Calculated properties

Compound	Space group	Case	Theory	M_tot per cell [μ_B]	Largest on-site spin moment [μ_B]
orthorhombic BaAu₂SiSe₄	No. 23	neutral Si antisite on the Au site, 32-atom supercell	r2SCAN	1	0.186